Calculated properties

According to r2SCAN+rVV10, the ligand transfer Cl* + Ga(CH3)3 → CH3* + GaCl(CH3)2, which hands CH3 to a top Ni atom (originally bonded to 5 Cl) on NiCl2(10-14) (1.44 nm² supercell) (remark: its electronic state is in doubt; the product has a lower form) has a zero-point correction to the reaction energy (from the separated reactants to the separated products) of -0.01 eV.
According to r2SCAN+rVV10, the reaction La-O + H2O → La-OH + H-O of one molecule with one La-O bond in La2O3 in the amorphous state (one representative bond of length 2.35 Å between the attacked La (bound to 6 O) and the departing O (bound to 4 La, at 92°, 100° and 159° to the bond)) (remark: a learned potential made the glass; other bonds change too; the molecule splits at another bond first; the attacked bond doesn't fully break) has a zero-point correction to the reaction energy (from the free gas and the empty glass) of 0.10 eV.
According to r2SCAN+rVV10, the etch step *GaF + HF(g) → *GaF-F + H (on 1 O), where F is shared with Ga (HF splitting its H-F bond; once the site has reacted with 1 HF) on adsorbate-free β-Ga2O3(010) (cell area 1.37 nm²) (remark: a surface atom is also pulled from its site; the surface is metastable, as it has a lower form) has a zero-point correction to the reaction energy (from the separated reactants to the product) of 0.06 eV.
At the r2SCAN+rVV10 level, the reaction Hf-N + HCl → Hf-Cl + H-N of one molecule with one Hf-N bond in amorphous Hf2Si2O5N2 (at one 2.41 Å bond picked as typical, with the attacked Hf bonded to 5 O and 3 N, and the leaving N to 2 Si and 2 Hf at angles of 90°, 97° and 129° to the bond) (remark: a learned potential made the glass; other bonds change too; the molecule falls apart with no barrier; the attacked bond doesn't fully break) shows a zero-point correction to the reaction energy (from the free gas and the empty glass) of 0.17 eV.
At the r2SCAN+rVV10 level, the ligand transfer F* + SnCl2 → Cl* + SnFCl, which hands Cl to a top Li atom (originally bonded to 5 F) on LiF(100) (1.18 nm² supercell) (remark: the product has a lower form) shows a zero-point correction to the reaction energy (from the separated reactants to the separated products) of 0.02 eV.
At the r2SCAN+rVV10 level, the reaction Na-O + HF → Na-F + H-O of one molecule with one Na-O bond in Na2Si2O5 in the amorphous state (at one 2.39 Å bond picked as typical, with the attacked Na bonded to 4 O, and the leaving O to 1 Si and 5 Na at angles of 80°, 81°, 105°, 117° and 155° to the bond) (remark: a learned potential made the glass; other bonds change too; the molecule falls apart with no barrier) shows a zero-point correction to the reaction energy (from the free gas and the empty glass) of 0.09 eV.
According to r2SCAN+rVV10, the reaction SiH4(g) → SiH3* + H* (dissociative adsorption) at two atoms of one trimer (bare As and bare As) on bare InAs(111)B surface in its (2×2) phase (1.92 nm² supercell) (remark: other bonds change too) has a zero-point correction to the reaction energy (from the separated reactants to the product) of 0.03 eV.
According to r2SCAN+rVV10, the reaction Al-O + HBr → Al-Br + H-O of one molecule with one Al-O bond in amorphous Al2SiO5 (at one 1.75 Å bond picked as typical, with the attacked Al bonded to 4 O, and the leaving O to 3 Al at angles of 93° and 146° to the bond) (remark: a learned potential made the glass; other bonds change too; the molecule splits at another bond first) has a zero-point correction to the reaction energy (from the free gas and the empty glass) of 0.19 eV.